DFT results

According to the Bethe-Salpeter equation for an X-ray absorption spectrum (on r2SCAN's bands), HCN (Imm2) has a BSE absorption cross-section at the first N K-edge peak of 10.543 Mb.
According to the Bethe-Salpeter equation for an X-ray absorption spectrum (on r2SCAN's bands), (NO2)PF6 (C2/m) has a BSE absorption cross-section at the first N K-edge peak of 14.85 Mb.
According to the Bethe-Salpeter equation for an X-ray absorption spectrum (on r2SCAN's bands), F6HN (I-4m2) has a BSE absorption cross-section at the first N K-edge peak of 29.819 Mb.
At the the Bethe-Salpeter equation for an X-ray absorption spectrum (on r2SCAN's bands) level, (HF)4(NO2F) (P1) shows a BSE absorption cross-section at the first N K-edge peak of 7.668 Mb.